{"compound": "vacancy-ordered double perovskite Rb2SnBr6", "system": "on the lattice of Cs2SnBr6", "method": "PBEsol", "theoretical lowest direct band-gap energy E_dir [eV]": 1.256}
{"compound": "Cs2Li2SiO4", "space_group": "No. 2", "system": "-3.6% biaxial strain in the (100) plane, other dimensions held", "method": "PBE", "⟨σ_∥⟩ (tension positive) [GPa]": -3.936}